## MgPb2Sn2S5 in R3m
MACE-MPA-0 (machine-learned potential) results
lowest optical-branch frequency at the BZ center (negative for an imaginary mode): 29.34 cm-1

## Ni5In3Sn2 in Cmcm, (010) surface, 12.7 Å film
r²SCAN+rVV10 results
remark: doubtful: it includes the strain energy of another functional's geometry
surface formation energy: 1.54 J/m^2